Calculated properties

At the RPBE level, diffusion of Ru along the fcc Ir Σ5 (210)[001] symmetric tilt GB (remark: the same calculation in r2SCAN missed its lab check) shows an energy difference between substitutional Ru and the most stable state of Ru there of 0.00 eV, an energy of the Ru–vacancy complex on Ir sites above the most stable Ru configuration there of 1.31 eV and a relative energy of the Ru interstitial or interstitialcy, referenced to the most stable Ru state there of 1.75 eV.